formula, space group, case, theory, E_surf [J m⁻²], experimental value
monoclinic ZnTiN2 (zinc titanium nitride), P2_1, (101) surface, r2SCAN+rVV10, 1.7, -
monoclinic TiO2 (titanium dioxide), C2/m, (20-1) surface, r2SCAN, 0.8, "TiO2 (rutile, P42/mnm): mean surface energy = 2.2 J/m² (calorimetry)"
hexagonal Ni2WP4, P-6m2, "(10-10) surface, spin polarization neglected", r2SCAN, 1.2, -
hexagonal VTa3P4, P6_3/mmc, (10-18) surface, r2SCAN, 2.1, -
trigonal Ta4Mg3O12F2, P3, (10-10) surface, r2SCAN, 1.3, -
orthorhombic TiAlLaBaO6, Pmmm, (101) surface, r2SCAN, 1.2, -
tetragonal ordered Sn0.2Ge0.8, I4_1/a, (101) surface, r2SCAN+rVV10, 1.2, -
orthorhombic Sn2GeO6, Pbcn, (031) surface, r2SCAN+rVV10, 1.8, -